Q: What does r2SCAN meta-GGA give for the (320) surface of MnSiN2 (Pna21) (remark: may be polar)?
A: The surface energy is 2.1 J/m².